DFT results

| Compound | Symmetry | Functional | Excess of the least direct gap over the band gap by DD-r2SCANH [eV] |
|---|---|---|---|
| zincblende gallium(III) phosphide | - | DD-r2SCANH with spin-orbit coupling | 0.67 |
| Lu2MgS4 | Fd-3m | DD-r2SCANH with spin-orbit coupling | 0.00 |
| CdAlAsTe | R3m | DD-r2SCANH with spin-orbit coupling | 0.00 |
| CuCd2GaS4 | Pmn2_1 | DD-r2SCANH with spin-orbit coupling | 0.00 |
| ScAsO3 | R3m | DD-r2SCANH with spin-orbit coupling | 0.13 |
| NaTa3O8 | Ibam | DD-r2SCANH with spin-orbit coupling | 0.18 |
| ordered Ge0.5Si0.5O2 | I-4 | DD-r2SCANH with spin-orbit coupling | 0.09 |
| LuTa3O9 | P2_1/m | DD-r2SCANH with spin-orbit coupling | 0.13 |